Simulation summary

isolated Mn⁰–Re⁰ atom pair, b = 0 trajectory on the lowest electronic state found, as a function of relative translational energy
functional: scalar-relativistic Hartree-Fock
remark: not checked against measurements
classical turning point at 300 eV: 0.847 angstrom
classical turning point at 1000 eV: 0.638 angstrom
classical turning point at 3000 eV: 0.4611 angstrom

amorphous gallium zinc oxide with an atomic Ga:Zn ratio of 2:1, H atom (neighbours Zn at 1.71 Å (which has 3 O), Ga at 1.76 Å (4 O); nearest O at 2.45 and 2.56 Å) at an O vacancy holding one H (charge 0; as H on metal; the missing O was bonded to 2 Ga and 2 Zn; nearest metals Zn at 1.7 Å, Ga at 2.1 Å, Zn at 2.4 Å, Ga at 2.5 Å and Ga at 3.5 Å)
functional: LAK on r2SCAN geometries
remark: not checked against measurements; a learned potential made the glass; this form is never the stable one in HSE06
¹H a$_{iso}$: 3.3 MHz
smallest-magnitude principal value of the ¹H hyperfine tensor: 2.2 MHz
¹H hyperfine coupling tensor principal component (intermediate in magnitude): 2.5 MHz
principal value of A(¹H) with the largest magnitude: 5.2 MHz

hexagonal Cl$_{3}$Zr (No. 193)
functional: optB88-vdW//rev-vdW-DF2
remark: not checked against measurements; has imaginary modes; open d shells are described poorly without a U
ΔE$_{f}$: -2.01 eV atom⁻¹
expt.: Cl3Zr (phase not stated): formation enthalpy -179 kcal/mol (single crystal, 298.15 K)

thermal Ru ALD on Ru(0001) using a Ru(EtCp)2/O$_{2}$/CH$_{3}$OH pulse sequence, doses: 10 Pa for 2 s then 100 Pa for 10 s then 100 Pa for 10 s, with 5 s purges
functional: a mean-field microkinetic model on optB88-vdW//rev-vdW-DF2 (worse than guessing on published processes)
remark: this model missed its lab check; the model has no sink for the precursor's carbon, so any that stays limits growth; no growth of Ru, with solid RuO2 favoured; that may be false, as this functional puts deposition too far uphill
net Ru GPC at 100 °C: 0.00 atoms/nm²

amorphous SiO2 between Ru(0001) electrodes with 1.1 more O per nm², model's 11 Ru atoms bonded to nine Ru and one O in the electrode in a stack
functional: PBEsol on r2SCAN geometries
remark: atoms' shifts narrowly missed their lab check; one small model of the interface
average initial-state shift of the ruthenium 3d binding energy with respect to its mean value inside the electrode: -0.11 eV
min. initial-state Ru 3d BE shift vs. the mean BE inside the electrode: -0.24 eV
max. initial-state Ru 3d BE shift vs. the mean BE inside the electrode: 0.09 eV

amorphous Ga2O3, O atom (bonded to 3 Ga; 3.05 Å from the defect) at an O vacancy holding two H (charge +2; as one H on metal and a hydroxyl; the missing O was bonded to 4 Ga; nearest metals Ga at 1.8 Å, Ga at 2.1 Å, Ga at 2.2 Å, Ga at 2.4 Å and Ga at 3.3 Å)
functional: r2SCAN
remark: such values missed their lab check; a learned potential made the glass
NQCC C_Q for ¹⁷O: 5.19 MHz
quadrupole asymmetry parameter η: 0.19

wurtzite AlN alloyed with Mg and Mo at 6.25% and 2.08% of the cation sites, respectively, relaxed lattice parameters and positions (zero stress), one Al$_{44}$Mg$_{3}$MoN$_{48}$ SQS, no configurational averaging
functional: r2SCAN+rVV10
ε$_{⊥}$^S (static, E ⊥ c): 8.24
c-axis static dielectric constant, strain-clamped: 10.16

amorphous In-Ga-Zn oxide (In:Ga:Zn = 1:2:1), O atom (bonded to 1 In, 2 Ga and 1 Zn at 1.85 to 2.42 Å), defect-free, quenched sample 4
functional: r2SCAN
remark: such values missed their lab check; a learned potential made the glass
NQCC C_Q for ¹⁷O: -3.46 MHz
quadrupole asymmetry parameter η: 0.34

P-doped amorphous SiO2 (PSG) with eight Si atoms for every P atom (simulation cell Si$_{32}$P$_{4}$O$_{74}$), reaction P-O + HCl → P-Cl + H-O of one molecule with one P-O bond, on average for 3 bonds taken as representative
functional: rev-vdW-DF2 on r2SCAN+rVV10 geometries
remark: the same calculation in r2SCAN+rVV10 missed its lab check on reaction energies; the glass is a bond-switching model
energy of reaction from the separated gas molecule and glass, negative when energetically favored: 0.71 eV

gaseous MgC11H21NO3, the monomer of Mg2(dmamp)2(acac)2, from the crystal with space group P-1, 1 formula unit per primitive cell
functional: rev-vdW-DF2
permanent electric dipole moment (μ): 4.99 D
lowest harmonic wavenumber: 10 cm-1

the gas-phase dissociative ionization e⁻ + In(NCO) → In⁺ + NCO + 2 e⁻
functional: PBE0-D3(BJ)//ωB97X-D3(BJ)
remark: not checked against measurements
0 K thermochemical limit for the reaction: 9.95 eV

D022 Al$_{3}$Ta
functional: optB88-vdW//rev-vdW-DF2
formation enthalpy at 298 K including harmonic vibrational contributions: -0.316 eV atom⁻¹